Calculated properties

zinc-blende GaBi (F-43m) by DFT-PBEsol → V/N 31.7 Å^3/atom
NaLiTa2O6 (R3, rhombohedral) by r2SCAN+rVV10 → calculated band gap E_g 5.08 eV
Sn3SiGe4 (Fmm2, orthorhombic) by DFT (LDA) → electronic DOS in a window of about ±0.4 eV centered on the Fermi energy 0.054 states/eV per atom, energy of mixing ΔE_mix (reference states: SnGe and SiGe, both in space group Pmma) 19.66 meV per atom
Al2NP (11-20) (R3m, rhombohedral), thickness t = 5.2 Å by DFT-PBEsol → electron affinity χ 4.44 eV
SrHfTe6 (Amm2, orthorhombic) by PBE+D3(BJ) → unit cell dimension a 4.316 Å, unit-cell edge length b 4.256 Å, lattice constant c 25.22 Å, theoretical density 7.395 g cm⁻³, mean nearest-neighbor separation 3.056 Å, average layer-to-layer distance 12.61 Å
Cu3AsSe4 (I-42m) by DFT-PBE → unit cell dimension a 5.636 Å, lattice constant c 11.21 Å [experimental value: a = 5.57, c = 10.957 Å (298 K)]
MoSeTe (P63mc, hexagonal) by rev-vdW-DF2 → V/N 22.8 Å^3/atom
TaNbP2O10 (P4mm, tetragonal) by DFT-PBE (remark: doubtful) → hole eff. mass (directional harmonic avg.) 2.027 m_0